Computed values

crystal & case & functional & remark & energy of the transition state with respect to the separated reactants [eV] & reaction barrier from the adsorbed state [eV] & TS energy on the inhibited surface relative to that on the uninhibited surface, each at its best site [eV] \\
\hline
non-crystalline SiO₂ with 4.1 surface OH groups per square nanometer & reaction O-H* + CoCp2 → O-Co(C5H5)* + CpH (CoCp2 = bis(cyclopentadienyl)cobalt) at a full inhibitor layer of acetic acid (bound by AcOH + OH* → C2H3O2* + H2O; 3.4 per nm²), 1.45 nm² surface unit cell & optB88-vdW//r2SCAN+rVV10 & not checked against measurements; an unconfirmed saddle; one patch of a glass that a learned potential made; the slab has a lower form & 0.65 & 1.45 & 0.91 \\